First-principles data

With PBE0-D3(BJ)//ωB97X-D3(BJ), we obtain for the exchange reaction HfHCl3(g) + BH3(g) → HfH2Cl2(g) + BH2Cl(g) (remark: not checked against measurements) a reaction enthalpy at 298 K of 109.1 kJ/mol.

With CCSD(T)//ωB97X-D3(BJ), we obtain for the exchange reaction WH2(CH3)4(g) + SiH4(g) → WH3(CH3)3(g) + SiH3CH3(g) (remark: not checked against measurements) a reaction enthalpy at 298 K of -51.7 kJ/mol.

Calculations on the exchange reaction Ti(CH3)Cl3(g) + AlH(CH3)2(g) → TiH(CH3)Cl2(g) + Al(CH3)2Cl(g) with CCSD(T)//ωB97X-D3(BJ) (remark: not checked against measurements) yield a reaction enthalpy at 298 K of 22.6 kJ/mol.

With PBE0-D3(BJ)//ωB97X-D3(BJ), we obtain for the gas-phase formation of Hf(NH2)4 and CH3OH from Hf(CH3O)(NH2)3 and NH3 by protonolysis (remark: the same calculation in ωB97M-V missed its lab check on transition metals' reaction enthalpies) a reaction enthalpy at 298 K of 75.5 kJ/mol.

With PW6B95-D3(BJ)//ωB97X-D3(BJ), we obtain for the gas-phase protolysis WF6 + HBr → WBrF5 + HF (remark: the same calculation in ωB97M-V missed its lab check on transition metals' reaction enthalpies) a reaction enthalpy at 298 K of 38.6 kJ/mol.

With r²SCAN-D4//ωB97X-D3(BJ), we obtain for the exchange reaction Ta(CH3)3Cl2(g) + GeH4(g) → TaH(CH3)3Cl(g) + GeH3Cl(g) (remark: not checked against measurements) a reaction enthalpy at 298 K of 122.5 kJ/mol.

Calculations on the gas-phase oxidative addition TaHCp2 + NH3 → TaH2(NH2)Cp2 with PBE0-D3(BJ)//ωB97X-D3(BJ) (remark: the same calculation in ωB97M-V missed its lab check on transition metals' reaction enthalpies; strong spin-orbit coupling is left out) yield a reaction enthalpy at 298 K of -82.8 kJ/mol.

With PW6B95-D3(BJ)//ωB97X-D3(BJ), we obtain for the protolytic ligand substitution of RuCl4(g) with (CH3)2NNH2(g) that produces Ru(CH3N(CH3)NH)Cl3(g) and releases HCl(g) (remark: the same calculation in ωB97M-V missed its lab check on transition metals' reaction enthalpies; a ground state's spin is unsure) a reaction enthalpy at 298 K of -65.4 kJ/mol.

Calculations on the gas-phase insertion GaF3 + GeH2 → Ga(GeH2F)F2 with r²SCAN-D4//ωB97X-D3(BJ) yield a reaction enthalpy at 298 K of -206.4 kJ/mol.

Calculations on the gas-phase protolysis MgCp2 + HCl → MgCpCl + CpH with PBE0-D3(BJ)//ωB97X-D3(BJ) yield a reaction enthalpy at 298 K of -42.7 kJ/mol.

With r²SCAN-D4//ωB97X-D3(BJ), we obtain for the gas-phase protolysis TiBr3Cl + HCl → TiBr2Cl2 + HBr (remark: the same calculation in ωB97M-V missed its lab check on transition metals' reaction enthalpies) a reaction enthalpy at 298 K of -0.1 kJ/mol.

With PBE0-D3(BJ)//ωB97X-D3(BJ), we obtain for the gas-phase formation of Ir(CH3CH2O)F5 and HF from IrF6 and CH3CH2OH by protonolysis (remark: the same calculation in ωB97M-V missed its lab check on transition metals' reaction enthalpies; strong spin-orbit coupling is left out) a reaction enthalpy at 298 K of -70.3 kJ/mol.

Calculations on the gas-phase insertion reaction of GeH2 with Ta(CH3)3Cl2 giving Ta(GeH2CH3)(CH3)2Cl2 with PBE0-D3(BJ)//ωB97X-D3(BJ) (remark: the same calculation in ωB97M-V missed its lab check on transition metals' reaction enthalpies) yield a reaction enthalpy at 298 K of -181.9 kJ/mol.

With r²SCAN-D4//ωB97X-D3(BJ), we obtain for the gas-phase formation of WO2(CH3CH2O)Cl and HCl from WO2Cl2 and CH3CH2OH by protonolysis (remark: the same calculation in ωB97M-V missed its lab check on transition metals' reaction enthalpies) a reaction enthalpy at 298 K of -5.7 kJ/mol.

With ωB97M-V//ωB97X-D3(BJ), we obtain for the gas-phase addition Ta((CH3)3CN)(N(CH3)2)3 + SiH2Cl2 → Ta(SiH2ClNC(CH3)3)(N(CH3)2)3Cl (remark: not checked against measurements) a reaction enthalpy at 298 K of -111.5 kJ/mol, a Gibbs energy of reaction at 100 °C and 1 bar of -35.3 kJ/mol, a Gibbs energy of reaction at 200 °C and 1 bar of -15.2 kJ/mol, a Gibbs energy of reaction at 300 °C and 1 bar of 4.6 kJ/mol and a Gibbs energy of reaction at 400 °C and 1 bar of 24.2 kJ/mol.

Calculations on the exchange reaction WBr5(g) + Al(C2H5)3(g) → W(C2H5)Br4(g) + Al(C2H5)2Br(g) with PBE0-D3(BJ)//ωB97X-D3(BJ) (remark: not checked against measurements; strong spin-orbit coupling is left out) yield a reaction enthalpy at 298 K of -92.6 kJ/mol.

Calculations on the gas-phase reaction of RuOF4 with HN(CH3)2 giving RuO(N(CH3)2)F3 and HF with PBE0-D3(BJ)//ωB97X-D3(BJ) (remark: the same calculation in ωB97M-V missed its lab check on transition metals' reaction enthalpies) yield a reaction enthalpy at 298 K of -111.8 kJ/mol.

Calculations on the exchange reaction HfHCl3(g) + SiH4(g) → HfH2Cl2(g) + SiH3Cl(g) with ωB97M-V//ωB97X-D3(BJ) (remark: not checked against measurements) yield a reaction enthalpy at 298 K of 121.2 kJ/mol, a Gibbs energy of reaction at 100 °C and 1 bar of 113.8 kJ/mol, a Gibbs energy of reaction at 200 °C and 1 bar of 111.4 kJ/mol, a Gibbs energy of reaction at 300 °C and 1 bar of 108.9 kJ/mol and a Gibbs energy of reaction at 400 °C and 1 bar of 106.2 kJ/mol.

Calculations on the protolytic ligand substitution of Ga(CH3)3(g) with (CH3)2NNH2(g) that produces Ga(CH3N(CH3)NH)(CH3)2(g) and releases CH4(g) with ωB97M-V//ωB97X-D3(BJ) yield a reaction enthalpy at 298 K of -69.9 kJ/mol, a Gibbs energy of reaction at 100 °C and 1 bar of -55.8 kJ/mol, a Gibbs energy of reaction at 200 °C and 1 bar of -51.6 kJ/mol, a Gibbs energy of reaction at 300 °C and 1 bar of -47.3 kJ/mol and a Gibbs energy of reaction at 400 °C and 1 bar of -42.9 kJ/mol.

With PW6B95-D3(BJ)//ωB97X-D3(BJ), we obtain for the gas-phase oxidative addition Ru(dmbd)(CO)2 + GeH4 → RuH(GeH3)(dmbd)(CO)2 (dmbd: 2,3-dimethylbutadiene) (remark: the same calculation in ωB97M-V missed its lab check on transition metals' reaction enthalpies; the bond is only partly broken in the product) a reaction enthalpy at 298 K of -100.7 kJ/mol.

Calculations on the gas-phase formation of GaH3 and C2H6 from GaH2(C2H5) and H2 by protonolysis with r²SCAN-D4//ωB97X-D3(BJ) yield a reaction enthalpy at 298 K of -27.4 kJ/mol.

With PBE0-D3(BJ)//ωB97X-D3(BJ), we obtain for the gas-phase protolysis TaBr2Cl3 + HCl → TaBrCl4 + HBr (remark: the same calculation in ωB97M-V missed its lab check on transition metals' reaction enthalpies) a reaction enthalpy at 298 K of -0.7 kJ/mol.

Calculations on the reaction of gaseous BCl3 with Si(CH3)3(N(CH3)2) to give BCl2N(CH3)2 and SiCl(CH3)3 with PBE0-D3(BJ)//ωB97X-D3(BJ) (remark: not checked against measurements) yield a reaction enthalpy at 298 K of -124.6 kJ/mol.

Calculations on the exchange reaction PtHF5(g) + SiH4(g) → PtH2F4(g) + SiH3F(g) with PW6B95-D3(BJ)//ωB97X-D3(BJ) (remark: not checked against measurements; a species has a lower, rearranged form; strong spin-orbit coupling is left out) yield a reaction enthalpy at 298 K of -574.8 kJ/mol.